Computed values

[r2SCAN meta-GGA] CoPt4Ni (P4/mmm), (110) face, 5.7 Å thick film (remark: doubtful): surface energy = 2.27 J/m2